AlGaIn2As4 (space group Pm), Te dopant on an As site (next to 1 Ga and 3 In), substitution level 1/16 by GGA-PBEsol => substitution energy E_sub 0.60 eV